Task: estimate the r2SCAN meta-GGA result for SrPdPt in Imma.
Answer: density of states within about 0.4 eV of the Fermi level 0.471 states/eV per atom and energy of mixing from SrPt2 and SrPd2 in the Fd-3m structure -10.72 meV/atom

Task: estimate the Stillinger-Weber (force field) result for zinc cadmium mercury sulfide (ZnCdHg8S10) in #21.
Answer: bulk modulus 68 GPa

Q: What does r²SCAN+rVV10 give for the (111) surface of Co in Fd-3m (9.4 Å film) (remark: doubtful: it includes the strain energy of another functional's geometry)?
A: The surface energy is 3.01 J/m2.
Experimentally, Co (phase not stated) has a mean surface energy of 2.282 J/m² (high temperature, printed temperature unit doubtful).

Task: estimate the MACE-MPA-0 (machine-learned potential) result for a Se dopant on a N site (SeN) (site 5 of 6) in indium gallium aluminum nitride (InGa3Al2N6) in #156 (1 out of 18).
Answer: substitution energy 2.28 eV

Q: What does DFT (PBEsol) give for a Bi dopant on a Pb site (BiPb) in barium lead zirconium oxide (BaPbZr2O6) in #25 (1 out of 4)?
A: The lattice constant a is 4.182 Å, the lattice constant b is 8.368 Å, the lattice constant c is 4.197 Å, the mean distance from the doped site to its 4 nearest neighbours is 2.391 Å and the change in volume per atom is 0.527 %.

Task: estimate the DFT (PBEsol) result for cobalt copper telluride (CoCuTe4) in #14.
Answer: volume 21.3 Å³/atom

Task: estimate the r2SCAN meta-GGA result for a two-dimensional structure of Sb4Te3S3.
Answer: electron affinity 4.32 eV

Task: estimate the r²SCAN+rVV10 result for nickel silicide (NiSi) in #59.
Answer: density of states within about 0.4 eV of the Fermi level 0.264 states/eV per atom

Q: What does PET-OMAD-S (machine-learned potential) give for the (100) face of strontium calcium titanium oxide (SrCaTi2O6) in #121 (5.4 Å thick film)?
A: The surface energy is 0.90 J/m2.

Task: estimate the DFT (PBE) result for barium strontium lead oxide (Ba2SrPbO) in #123.
Answer: formation energy -1.39 eV/atom

Q: What does DFT (PBE) give for the (100) surface of NiCuAl in I4mm (5.8 Å film) (remark: doubtful: it includes the strain energy of another functional's geometry)?
A: The surface energy is 1.81 J/m2.

Q: What does r²SCAN+SOC give for hafnium titanium nitride (HfTiN2) in #59?
A: The density of states within about 0.2 eV of the Fermi level is 0.367 states/eV per atom.

Task: estimate the DFT (PBE) result for Zn substituting for Si in VCoSi in F-43m (1 in 8) (remark: doubtful: the moment doesn't fit the electron count, so bands are partly filled on this k-mesh).
Answer: net spin moment of the cell 1.333 μB and largest spin moment on one atom 0.363 μB

Q: What does PBE+D3 give for the (10-10) surface of wurtzite AlN in P63mc (13.5 Å film) (remark: doubtful: it includes the strain energy of another functional's geometry)?
A: The surface energy is 2.48 J/m2.

Q: What does WC give for the (010) face of cobalt boride (CoB) in #62 (9.1 Å thick film)?
A: The calculated band gap is 0.00 eV.
As measured, bulk CoB (Pnma) has a band gap of 0 eV (a metal, no gap).

Task: estimate the BLYP result for a Sb dopant on a Sn site (SbSn) in cesium rubidium tin iodide (CsRbSnI6) in #216 (1 out of 4) (remark: doubtful: the moment doesn't fit the electron count, so bands are partly filled on this k-mesh).
Answer: net spin moment of the cell 0.746 μB and largest spin moment on one atom 0.086 μB

Q: What does DFT (PBE) give for chromium tantalum selenide (CrTaSe4) in #31?
A: The magnetic moment is 0.47 μB/atom.

Task: estimate the rev-vdW-DF2 result for a two-dimensional structure of tin oxide (SnO2) in #186 (layer number N = 1).
Answer: electron affinity 6.00 eV
In experiments on SnO2 (P42/mnm), the electron affinity is 4.45 eV.

Q: What does DFT (PBEsol) give for the (11-20) face of delafossite CoPdO2 (4.2 Å thick film)?
A: The surface energy is 1.73 J/m2.

Task: estimate the DFT (PBEsol) result for the (110) face of cobalt germanide (CoGe) in #221 (12.2 Å thick film).
Answer: magnetic moment 0.29 μB/atom

Q: What does MACE-MPA-0 (machine-learned potential) give for the (010) surface of Sc3InN4 in C2/m (4.8 Å film)?
A: The surface energy is 2.33 J/m2.

Task: estimate the DFT (PBEsol) result for the (100) face of intermetallic W4Mo in #12 (19.3 Å thick film).
Answer: density of states within about 0.2 eV of the Fermi level 0.630 states/eV per atom

Q: What does DFT-LDA give for GeS2 in P3221?
A: The lattice constant a is 5.701 Å, the lattice constant c is 6.878 Å, the density is 3.519 g/cm³, the mean distance to the nearest neighbour is 2.227 Å and the shortest distance between two atoms is 2.227 Å.
Measurements on GeS2 (orthorhombic, Fdd2) find a density of 2.94 g/cm³ (287 K).

Q: What does r2SCAN meta-GGA give for scandium indium aluminum nitride (ScIn2AlN4) in #8?
A: The formation energy is -0.87 eV/atom.